Calculated properties

Q: What does DFT (LDA) give for LaOH(1 1 0) surface (space group F-43m, cubic) (6.0 Å thick film) (remark: doubtful: it includes the strain energy of another functional's geometry)?
A: The surface energy σ is 0.99 J/m2.

Task: estimate the DFT (r2SCAN) result for a Te_Cl center (site 6 of 6) in AlICl6 (space group P2_1, monoclinic) (sublattice concentration 1/24).
Answer: net spin magnetic moment per cell 1 μB and highest spin magnetic moment among all atomic sites 0.493 μB

Task: estimate the PBEsol+D3(BJ) result for ordered K0.5Li0.5CuBr2(0 0 1) surface (space group I222, orthorhombic) (8.3 Å thick film) (remark: doubtful: it includes the strain energy of another functional's geometry).
Answer: surface energy σ 0.24 J/m2

Q: What does mTASK give for CuMgP(0 0 1) surface (space group P4/nmm, tetragonal) (18.3 Å thick film)?
A: The ionisation energy is 2.21 eV.

Q: What does DFT-PBEsol give for NiTlO3(0 0 1) surface (space group Pnma, orthorhombic) (5.2 Å thick film)?
A: The CBM depth below vacuum is 5.76 eV.

Task: estimate the rVV10 result for Pd3Se4 (space group C2/m, monoclinic).
Answer: atomic volume 20.7 Å3/atom

Task: estimate the TM result for Al2Cu4HfSr (space group P-6m2, hexagonal).
Answer: density of states within about 0.4 eV of the Fermi energy 0.475 states/eV per atom

Q: What does r2SCAN+rVV10 give for ScLiK2Cl6(1 0 0) surface (space group I4/m, tetragonal) (13.8 Å thick film)?
A: The surface energy σ is 0.41 J/m2.